SnWS2Se2 (No. 156) / PBE+D3(BJ) / lattice parameter a: 3.420 Å / length of lattice vector c: 12.35 Å